Calculated properties

- In5AlNi2Ru4 in I4/mmm: MACE-MPA-0 (machine-learned potential) shear modulus (Hill average) 63.28 GPa, Young's modulus (Hill average) 165.5 GPa, elastic constant C11 244.2 GPa, elastic constant C12 73.03 GPa, elastic constant C13 114.7 GPa, elastic constant C33 195.5 GPa
- Nb2Ca3O8 in R-3m: HSE volume 15 Å³/atom
- Ga2CuAsS2 in I-4m2: PET-MAD-S 1.6+D3(BJ) (machine-learned potential) elastic constant C44 48.00 GPa, Poisson's ratio (Hill average) 0.293, longitudinal speed of sound in a polycrystal 5.053 km/s, transverse speed of sound in a polycrystal 2.734 km/s, elastic Debye temperature 336.0 K
- PbZr2Ba3O9 in P-3m1: vdW-DF-cx (remark: doubtful: it includes the strain energy of another functional's geometry) formation energy -3.0 eV/atom